Li2ZnSnS4 (space group I-42m)
functional: r²SCAN+D3(BJ)
remark: doubtful: it includes the strain energy of another functional's geometry
enthalpy of formation: -1.11 eV atom⁻¹

Ti2InAlC (space group P4/mmm)
functional: PET-OMAD-S (machine-learned potential)
K_0: 140 GPa

Pd3PtSr2 (space group R-3m, No. 166), (10-10) biaxial strain, ε = +0.8%
functional: PET-MAD-S 1.6 (machine-learned potential)
remark: without LO-TO splitting
maximum zone-center phonon frequency (no LO-TO splitting): 207 cm-1

GeNb3C3Sn (space group Pmm2, No. 25)
functional: HSE12s
calculated VBM–CBM gap: 0.00 eV

Hf3CaSrO8 (space group Cm, No. 8)
functional: r²SCAN+D3(BJ)-ATM
remark: doubtful
hole effective mass m_h* harmonically averaged over directions: 2.523 m0

Ta2TiZrSi2 (space group P4mm, No. 99)
functional: revTPSS
enthalpy of formation: -0.66 eV atom⁻¹

Tl2CdSiSe4 (space group I-42m, No. 121)
functional: HSE06
calculated VBM–CBM gap: 1.39 eV

TlAu3Sc4 (space group R-3m, No. 166), at 3 GPa
functional: LDA
volume: 18.6 Å^3/atom

Cs2NaInCl6 (space group Fm-3m)
functional: r2SCAN
volume: 29.6 Å^3/atom

Hg2Mg2SSe3 (space group P3m1, No. 156), (10-10) biaxial strain, ε = -1%
functional: HSE06
lowest optical phonon frequency at Γ (imaginary shown as negative): 21.52 cm-1

GaAl3N2AsSb (space group Pmm2, No. 25)
functional: SCAN
calculated VBM–CBM gap: 0.00 eV

Lu8Si5C (space group I-4), on the lattice of Sc8Si5C
functional: PBEsol
mean density of states in a window of roughly ±0.4 eV centred on E_F: 0.412 states/eV per atom

NiFe2ZnN (space group P4/mmm)
functional: r²SCAN+SOC
net spin moment: 1.01 μB/atom

NbCaO3 (space group I4/mcm, No. 140)
functional: MACE-MPA-0 (machine-learned potential)
highest Γ-point phonon frequency of the simulation cell: 660.0 cm-1

FeCeGe3 (space group I4mm, No. 107), -2% [001] uniaxial strain
functional: LDA
remark: doubtful: the average over energy may be far from the value at the Fermi level itself, and can even change the other way
mean density of states in a window of roughly ±0.2 eV centred on E_F: 1.198 states/eV per atom

TaSc3O7 (space group C2221, No. 20)
functional: r2SCAN
remark: without LO-TO splitting
maximum zone-center phonon frequency (no LO-TO splitting): 948 cm-1